Al on Ga's site near the interface of amorphous SiO2 on β-Ga2O3(-201), 2.5 Å into the β-Ga2O3 from interface 1
functional: r²SCAN
remark: one site in one model; a metastable level in HSE06; the same calculation in HSE06 missed its lab check
(+1/0) charge-state transition level above the valence-band edge of β-Ga2O3: 0.03 eV

O vacancy plus N close to the interface between amorphous Al2O3 and β-phase Ga2O3(-201), 0.7 Å from interface 2 on the amorphous Al2O3 side
functional: HISS
remark: one site in one model; a metastable level in HSE06; the defect moves or rebonds away from this site; includes a wider rearrangement of the stack; an unsure charge correction; the same calculation in HSE06 missed its lab check
(+4/+3) charge-state transition level above the valence-band edge of β-Ga2O3: 3.12 eV